DFT results

H interstitial in an amorphous In-Zn mixed oxide (In:Zn = 1:5 by moles of metal), charge -1, as a hydroxyl whose O is bonded to Zn at 1.97 Å, Zn at 2.13 Å, In at 2.30 Å, with the next O 1.64 Å from H | r2SCAN (remark: a learned potential made the glass; this method's wavenumbers just missed their lab check) | calculated harmonic O-H stretch frequency 2886 cm^-1 | O-H bond length 1.006 Å | Bader charge of H 0.60 e
interstitial H in amorphous Ga2O3, charge -1, as a hydroxyl whose O is bonded to Ga at 1.95 Å, Ga at 2.02 Å, with the next O 2.45 Å from H | r2SCAN (remark: a learned potential made the glass; this method's wavenumbers just missed their lab check) | calculated harmonic O-H stretch frequency 3790 cm^-1 | O-H bond length 0.964 Å | Bader charge of H 0.60 e
hydrogen interstitial (H_i) in a-InGaZnO4 quenched at a rate of 270 K/ps, charge -1, as a hydroxyl whose O is bonded to In at 2.15 Å, Zn at 2.27 Å, In at 2.28 Å, with the next O 2.14 Å from H | r2SCAN (remark: a learned potential made the glass; this method's wavenumbers just missed their lab check) | calculated harmonic O-H stretch frequency 3537 cm^-1 | O-H bond length 0.977 Å | Bader charge of H 0.60 e
interstitial H in amorphous In-Ga-Sn oxide (In:Ga:Sn = 4:1:1), charge +1, as a hydroxyl whose O is bonded to Sn at 2.10 Å, In at 2.22 Å, with the next O 1.6 Å from H | r2SCAN (remark: a learned potential made the glass; this method's wavenumbers just missed their lab check) | calculated harmonic O-H stretch frequency 3085 cm^-1 | O-H bond length 0.998 Å | Bader charge of H 0.63 e
H interstitial in an amorphous In-Zn mixed oxide (In:Zn = 1:3 by moles of metal), charge +1, as a hydroxyl whose O is bonded to Zn at 2.07 Å, In at 2.22 Å, In at 2.35 Å, with the next O 2.13 Å from H | r2SCAN (remark: a learned potential made the glass; this method's wavenumbers just missed their lab check) | calculated harmonic O-H stretch frequency 3597 cm^-1 | O-H bond length 0.974 Å | Bader charge of H 0.57 e
interstitial H in amorphous Ga-Zn oxide (Ga:Zn = 1:1), charge -1, as a hydroxyl whose O is bonded to Ga at 1.97 Å, Zn at 2.04 Å, with the next O 1.91 Å from H | r2SCAN (remark: a learned potential made the glass; this method's wavenumbers just missed their lab check) | calculated harmonic O-H stretch frequency 3542 cm^-1 | O-H bond length 0.974 Å | Bader charge of H 0.59 e
interstitial H in amorphous In-Zn oxide (In:Zn = 5:1), charge -1, as a hydroxyl whose O is bonded to Zn at 1.91 Å, Zn at 1.96 Å, with the next O 1.55 Å from H | r2SCAN (remark: a learned potential made the glass; this method's wavenumbers just missed their lab check) | calculated harmonic O-H stretch frequency 2931 cm^-1 | O-H bond length 1.000 Å | Bader charge of H 0.61 e
interstitial H in amorphous In-Ga oxide (In:Ga = 1:1), charge +1, as a hydroxyl whose O is bonded to Ga at 1.83 Å, In at 2.16 Å, In at 2.26 Å, with the next O 1.26 Å from H | r2SCAN (remark: a learned potential made the glass; this method's wavenumbers just missed their lab check) | calculated harmonic O-H stretch frequency 1520 cm^-1 | O-H bond length 1.110 Å | Bader charge of H 0.63 e
H interstitial in an amorphous In-Zn mixed oxide (In:Zn = 1:1 by moles of metal), charge -1, as a hydroxyl whose O is bonded to Zn at 1.98 Å, In at 2.30 Å, Zn at 2.40 Å, with the next O 1.66 Å from H | r2SCAN (remark: a learned potential made the glass; this method's wavenumbers just missed their lab check) | calculated harmonic O-H stretch frequency 3142 cm^-1 | O-H bond length 0.991 Å | Bader charge of H 0.60 e
interstitial H in amorphous Ga-Zn oxide (Ga:Zn = 1:5), charge +1, as a hydroxyl whose O is bonded to Zn at 1.92 Å, Zn at 1.95 Å, with the next O 1.77 Å from H | r2SCAN (remark: a learned potential made the glass; this method's wavenumbers just missed their lab check) | calculated harmonic O-H stretch frequency 3186 cm^-1 | O-H bond length 0.991 Å | Bader charge of H 0.62 e
interstitial H in amorphous Ga-Zn oxide (Ga:Zn = 2:1), charge +1, as a hydroxyl whose O is bonded to Ga at 1.84 Å, Zn at 2.00 Å, with the next O 2.16 Å from H | r2SCAN (remark: a learned potential made the glass; this method's wavenumbers just missed their lab check) | calculated harmonic O-H stretch frequency 3600 cm^-1 | O-H bond length 0.973 Å | Bader charge of H 0.63 e
H interstitial in an amorphous Ga-Zn mixed oxide (Ga:Zn = 5:1 by moles of metal), charge +1, as a hydroxyl whose O is bonded to Ga at 1.84 Å, Ga at 1.89 Å, with the next O 1.41 Å from H | r2SCAN (remark: a learned potential made the glass; this method's wavenumbers just missed their lab check) | calculated harmonic O-H stretch frequency 2237 cm^-1 | O-H bond length 1.044 Å | Bader charge of H 0.64 e
H interstitial in an amorphous In-Sn mixed oxide (In:Sn = 9:1 by moles of metal), charge +1, as a hydroxyl whose O is bonded to In at 2.18 Å, In at 2.19 Å, In at 2.21 Å, with the next O 1.47 Å from H | r2SCAN (remark: a learned potential made the glass; this method's wavenumbers just missed their lab check) | calculated harmonic O-H stretch frequency 2526 cm^-1 | O-H bond length 1.022 Å | Bader charge of H 0.61 e
H interstitial in an amorphous In-Zn mixed oxide (In:Zn = 2:1 by moles of metal), charge -1, as a hydroxyl whose O is bonded to In at 2.16 Å, In at 2.30 Å, with the next O 1.92 Å from H | r2SCAN (remark: a learned potential made the glass; this method's wavenumbers just missed their lab check) | calculated harmonic O-H stretch frequency 3336 cm^-1 | O-H bond length 0.984 Å | Bader charge of H 0.59 e
interstitial H in a non-crystalline In-Ga-Zn mixed oxide (In:Ga:Zn = 1:4:1 by moles of metal), charge +1, as a hydroxyl whose O is bonded to Ga at 1.97 Å, In at 2.15 Å, Zn at 2.21 Å, with the next O 1.74 Å from H | r2SCAN (remark: a learned potential made the glass; this method's wavenumbers just missed their lab check) | calculated harmonic O-H stretch frequency 3112 cm^-1 | O-H bond length 0.997 Å | Bader charge of H 0.63 e
interstitial H in amorphous In-Ga-Zn oxide (In:Ga:Zn = 1:2:1), charge +1, as a hydroxyl whose O is bonded to Ga at 1.87 Å, Ga at 1.89 Å, with the next O 1.58 Å from H | r2SCAN (remark: a learned potential made the glass; this method's wavenumbers just missed their lab check) | calculated harmonic O-H stretch frequency 2731 cm^-1 | O-H bond length 1.016 Å | Bader charge of H 0.63 e